Computed values

The band of the O-H stretch of weakly hydrogen-bonded OH bonded to Hf and Si (one mode per cell) at the reacting site after the step O-HfCl3* + iPrOH → O-HfCl2(OiPr)* + HCl (earlier: HfCl4 binds at O-H and loses Cl as HCl) on SiO2(101) (α-cristobalite, 4.9 single silanols/nm²) (cell covering 1.6 square nanometres) was studied in GGA-PBEsol (remark: not checked against measurements; another conformer than in r2SCAN+rVV10; the product may have lower forms), where its infrared intensity (per cell, field normal to the surface) equals 1.3 km/mol.